First-principles data

formula, case, method, remark, ZPE correction to the energy of the unreacted molecule next to the bond (relative to the free gas and bare glass) [eV], ZPE correction to the TS energy (relative to the gas-phase molecule and the empty glass) [eV], zero-point vibrational energy correction to the reaction energy (isolated molecule and bare glass as reactants) [eV]
porous organosilicate glass (SiCOH) with two methyl groups to three Si (modelled as Si27C18O45H54), "reaction Si-O + CH3OH → Si-OCH3 + H-O of one molecule with one Si-O bond, at one 1.62 Å bond picked as typical, with the attacked Si bonded to 3 O and 1 C, and the leaving O to 2 Si at an angle of 139° to the bond", r²SCAN+rVV10, the glass is a bond-switching model, 0.04, -0.01, 0.02